DFT results

Q: What does rSCAN give for Heusler VNi2Sn [Fm-3m]?
A: The electronic DOS in a window of about ±0.2 eV centered on the Fermi energy is 1.059 states/eV per atom, the average Fermi velocity is 2.238 10⁵ m/s, the spin polarisation of the electronic states near the Fermi level is 40.64 % and the largest local magnetic moment (spin contribution) is 1.806 μB.